Computed values

Calculations on TaNb3CN (space group Cm, no. 8) with DFT-r2SCAN yield an E_form of -0.7 eV/atom.
With vdW-DF2, we obtain for AgSbO2 (space group C2/c, no. 15) (remark: doubtful) a hole eff. mass (directional harmonic avg.) of 1.363 m0.
Calculations on CsH2N (space group Cm, no. 8) (-1% biaxial strain in the (100) plane) with DFT-HSE06 yield a lowest ω_opt(Γ) (< 0 if imaginary) of 58.92 cm⁻¹.
With PBEsol+D3(BJ), we obtain for Ba2CuAuO4 (space group P4/mmm) (-1% biaxial strain in the (100) plane) a near-Fermi-level density of states (DOS, window half-width ≈ 0.2 eV) of 0.708 states/eV per atom and a highest spin magnetic moment among all atomic sites of 0.000 μ_B.